| Formula | Space group | Case | measured | Functional | Remark | Work function φ [eV] |
|---|---|---|---|---|---|---|
| Mg4AgGa5 | P4/mmm | (101) surface plane, 8.9 Å thin film | - | hybrid DFT (HSE06) | doubtful: the cells may differ in a second way, such as a distortion that only some of them made, so their differences needn't come from the stated change | 3.9 |
| rock-salt InAs | Fm-3m | (001) surface, 11.3 Å film | InAs (zincblende, F-43m): work function = 4.55 eV | r²SCAN+SOC | - | 4.7 |
| NiCr2S4 | C2/m | (001) surface plane, 10.3 Å thin film | - | DFT (r2SCAN) | doubtful | 5.5 |
| CuClI | P-1 | (100) surface plane, 12.1 Å thin film | - | r²SCAN+D4+SOC | - | 6.1 |
| Fe3Pt | I4/mmm | (100) surface plane, 9.1 Å thin film | - | DFT (r2SCAN) | - | 4.4 |
| La2YNi2B2N3 | I4/mmm | (100) surface plane, 3.6 Å thin film | - | r²SCAN+rVV10 | - | 2.8 |
| GaB2As2Sb | Imm2 | (100) surface plane, 5.3 Å thin film | - | mBEEF | - | 5.2 |
| Pt4In | Imma | (001) surface plane, 20.8 Å thin film | - | HISS | - | 4.5 |
| ThCd2 | P6/mmm | (10-11) surface, 8.0 Å film | - | mBEEF | - | 3.6 |
| IrSn4 | Ccce | (010) surface plane, 23.0 Å thin film | - | r²SCAN+SOC | - | 4.4 |
| Zr2VCN2 | Imm2 | (010) surface plane, 9.0 Å thin film | - | DFT-PBEsol | - | 3.0 |
| HfTiNbN3 | P3m1 | (11-20) surface, 7.7 Å film | - | DFT (r2SCAN) | - | 3.2 |
| Zr3Ti2TaN6 | C2/m | (010) surface plane, 9.4 Å thin film | - | hybrid DFT (HSE06) | - | 2.5 |
| MnNi5Zn6 | Immm | (001) surface plane, 16.9 Å thin film | - | hybrid DFT (HSE06) | - | 4.3 |
| ordered TaW0.5Mo0.5P2 | P-6m2 | (11-20) surface plane, 6.5 Å thin film | - | r²SCAN+rVV10 | - | 4.4 |
| Pd4Ag3 | I4/mmm | (001) surface plane, 14.0 Å thin film | - | hybrid DFT (HSE06) | - | 4.3 |
| Fr2WOCl5 | I4mm | (100) surface, 3.6 Å film | - | DFT (r2SCAN) | - | 4.2 |
| La2AuZnSi2 | P-6m2 | (11-20) surface, 10.6 Å film | - | DFT (r2SCAN) | - | 3.6 |
| ZrNi4P2 | P42/mnm | (001) surface plane, 5.3 Å thin film | - | DFT (r2SCAN) | - | 4.4 |
| NbRhAu | I4mm | (110) surface plane, 4.7 Å thin film | - | HISS | - | 4.8 |
| PdNiIn2 | Fm-3m | (110) surface plane, 4.5 Å thin film | - | hybrid DFT (HSE06) | - | 4.5 |
| MgNbOsGa | F-43m | (110) surface plane, 15.5 Å thin film | - | DFT (r2SCAN) | - | 4.2 |
| PtCu2Al | C2/m | (010) surface plane, 8.3 Å thin film | - | DFT-PBEsol | - | 4.5 |
| Ir3Pt | I4/mmm | (100) surface plane, 7.7 Å thin film | - | hybrid DFT (HSE06) | - | 5.8 |